First-principles data

| Compound | Symmetry | Case | Theory | Remark | Result |
|---|---|---|---|---|---|
| elementary step CH3C(CH)NC(CH2)NC(CH2)CH2* → CH3C(C)NC(CH2)NC(CH2)CH2* + H* on the Al/Cu-terminated η2-CuAl(001) surface, with cell axes ordered b < c < a | - | - | harmonic transition-state theory on rev-vdW-DF2 | this method missed its lab check on barriers | log₁₀ of the forward rate constant kf (s⁻¹) at 200 °C -0.4; log₁₀ of the forward rate constant kf (s⁻¹) at 300 °C 1.9; log₁₀ of the forward rate constant kf (s⁻¹) at 400 °C 3.6; log10(k_rev/s⁻¹) at 300 °C, per site at unit coverages 5.2 |
| the reaction CH3OH* → CH3* + OH* on Mo(110) precovered with 2.7 CH2CHCH2 per nm² | - | 1.12 nm² cell | r2SCAN+rVV10//rev-vdW-DF2 | not checked against measurements | surface reaction energy ΔE, each adsorbate in its own cell -1.93 eV |
| pristine (110) facet of rutile-phase SnO2 | - | etch step *Sn + *OH + HCl(g) → *Sn-Cl + H2O(g) (HCl turning OH into H2O; once the site has reacted with 1 HCl), cell area 1.29 nm² | r2SCAN+rVV10 | sensitive to the slab's thickness | highest occupied level of the slab relative to the vacuum level before reaction -7.82 eV; lowest unoccupied level of the slab relative to the vacuum level before reaction -6.39 eV; vacuum-referenced energy of the slab's highest occupied state after reaction and desorption of any volatile product -8.19 eV; lowest unoccupied energy level of the slab relative to vacuum after the reaction step and removal of any gaseous product -6.84 eV |
| diamond-cubic Ge | Fd-3m | In on Ge's site next to N on Ge's site, at the measured lattice, charge 0, C3v symmetry, local vibrational mode: the 2nd highest of 2 | RPBE | - | harmonic frequency calculated in the 64-atom host supercell with one k-point 412 cm^-1 |
| Cu | Fm-3m | substitutional-interstitial Ni-N pair (Ni on the Cu site), supercell of 108 sites, pair distance 3.14 Å, 3 shared host neighbours, N with 6 neighbouring Cu | RPBE on rescaled r2SCAN geometries | not checked against measurements | E_bind (> 0 attractive, < 0 repulsive) -0.059 eV |
| the reaction SiH3SiH2SiH2* → SiH2SiH2* + SiH3* on Si-terminated HfSi(210) (axes b < c < a) | - | - | r2SCAN+rVV10//rev-vdW-DF2 | the same calculation in rev-vdW-DF2 missed its lab check; an adsorbate has partly split; no saddle was found on the path | top of the proposed energy profile, referenced to the adsorbed reactant 0.37 eV |
| amorphous InGaZnO4 with 6.9 OH per nm² | - | band of the rock of CH3 bonded to C (mixed with the O-C stretch of CH2 bonded to C and O; C-C stretch of CH3 bonded to C; the 2nd highest in wavenumber of 3 such; 3 modes per cell) at the reacting site after the step O-H* + Si(OEt)4 → O-Si(OEt)3* + EtOH, 1.2 nm² cell | rev-vdW-DF2 | not checked against measurements; one small patch, and a learned potential made the glass; the product may have lower forms | out-of-plane IR intensity per cell 6.3 km/mol |
| Ge (Fd-3m) with Mn on 1.56% of the Ge sites (6.8×10²⁰ cm⁻³) | - | periodic array of neutral dopants, at the undoped r2SCAN lattice, no spin-orbit coupling, conduction band edge taken at L | HSE06 on r2SCAN geometries | not checked against measurements; its carriers are neither clearly free nor bound; the valence band edge is ill-defined | change in energy with doping of the lowest level split from the top of the valence band, for majority spin -0.524 eV; spectral weight (SW) of the lowest-energy majority-spin level arising from VBM splitting 33 %; shift due to doping of the second-lowest majority-spin level arising from the splitting of the valence band maximum (VBM) 0.537 eV; spectral weight of the second-lowest majority-spin level derived from the valence-band edge 65 % |
| aqueous reaction Si(NH2)3-NH2 + F⁻ (Si–N cleavage, SiN_x cluster model) | - | no further explicit waters, etchant at 1 mol/L, associative path | PBE0-D3(BJ)/SMD//B3LYP-D4 | this method missed its lab check; the change with temperature is unreliable; with so few waters the barrier may be far off; ωB97M-V's Si-N barriers are far below those from measured etch rates | decadic logarithm of the Eyring–Polanyi rate per bond in s⁻¹ at 80 °C with etchant at 1 mol dm⁻³ -3.8 |
| bare β-Ga2O3(010) | - | surface Ga atom (bonded to H and 3 O; 0.1 Å above the adsorbate-free surface's top heavy atom) beside reacted Si2H6 (split into H5Si2 (on O) and H (on Ga)), coverage 0.73 per nm² | r2SCAN on r2SCAN+rVV10 geometries | the surface is metastable, as it has a lower form; other products may be lower | Ga Bader charge (ground state) 1.63 e; Ga Bader charge (core-hole state, incl. hole charge) 2.02 e |
| amorphous InGaO_x (In/Ga = 1/1) | - | H on metal at an O vacancy holding one H (charge +1) | LAK on r2SCAN geometries | such values missed their lab check, which had only other elements; a learned potential made the glass; some sites aren't minima in HSE06; some sites include a lasting rearrangement of the glass | average absolute quadrupolar coupling constant C_Q of H-2, 14 sites bonded to 1 In and 1 Ga 0.073 MHz |
| TiO(C2H5NO2)2(H2O)3²⁺ (aq) | - | distorted octahedral, singlet, ligand bound by 2 carboxyl O, protonated at amine N ×2; ligand, in any protonation state: glycinate | ωB97M-V/SMD//B3LYP-D4 with no outer waters | - | intrinsic atomic orbital partial charge on titanium 1.42 e; mean intrinsic atomic orbital charge per glycinate ligand 0.34 e; q_IAO(O_oxo) -0.61 e; average intrinsic atomic orbital (IAO) charge per coordinated water molecule 0.17 e; IAO charge on the most positive H 0.453 e |
| hydroxylated anatase TiO2 (001) facet with 4.7 singly coordinated OH groups per nm² | - | Ti atom (in C3H8O2Ti; bonded to 2 O, and to 2 O of the surface) of the adsorbed product of the step (O)2Ti(OiPr)2* + H2O → (O)2Ti(OH)(OiPr)* + iPrOH (earlier: Ti(OiPr)4 binds at O-H and loses OiPr as iPrOH, then the grafted group loses OiPr as iPrOH to another O-H), coverage 0.78 × 10¹⁴ cm⁻² | PBEsol ΔSCF on r2SCAN+rVV10 geometries | its lab check passed, but had no case like this; the real surface's full reconstruction is left out; the product may have lower forms; less sure for a transition metal in a compound | ΔBE(Ti 2p3/2) vs. the substrate peak -0.62 eV |
| hydrolysis of the Al–N bond in the AlN cluster model AlF2(H2O)-NHAl(OH)2(H2O) by H2O in aqueous solution | - | hydrolysis pathway, in pure water, 3 extra water molecules treated explicitly | LC-ωPBE-D3(BJ)/SMD//B3LYP-D4 | this method missed its lab check; the change with temperature is unreliable; the metal has fewer neighbors than in many solids, so may react far more easily than its film; the metal may hold too few waters; ωB97M-V's barriers on metals are below measured ones; forms with a further bridge, which can be much lower, were left out | log10 of the Eyring rate constant per bond (s⁻¹) in pure water at 80 °C 3.7; log10 of the Eyring rate constant per bond (s⁻¹) in pure water at 160 °C 4.7 |
| zinc-blende GaP | F-43m | arsenic incorporated on the gallium sublattice (As(Ga)), overall spin moment 1 μB when the defect charge is +1, 0 μB when it is 0 | DD-r2SCAN | such values missed their lab check | relaxation energy in charge state +1, from the equilibrium geometry of charge state 0 0.17 eV; Huang–Rhys S of the final charge state +1 after a vertical transition at the geometry of charge state 0 6.0; 1D effective phonon energy ħΩ, charge +1, +1/0 CCD 27 meV; relaxation energy in charge state 0, from the equilibrium geometry of charge state +1 0.18 eV; Huang–Rhys S of the final charge state 0 after a vertical transition at the geometry of charge state +1 6.2; 1D effective phonon energy ħΩ, charge 0, +1/0 CCD 27 meV |
| amorphous phase of In-Ga-Zn-O with 1:3:2 cation stoichiometry | - | Ga atom (bonded to 5 O; to 6 O without the defect; 3.91 Å from the defect) at interstitial H (charge +1; as a hydroxyl; nearest metals Ga at 2.5 Å, Ga at 2.5 Å, Ga at 3.3 Å, Zn at 3.4 Å and Ga at 3.5 Å) | HSE06 on r2SCAN geometries | such values missed their lab check; a learned potential made the glass | quadrupole interaction constant C_Q of the ⁷¹Ga nucleus 13.1 MHz |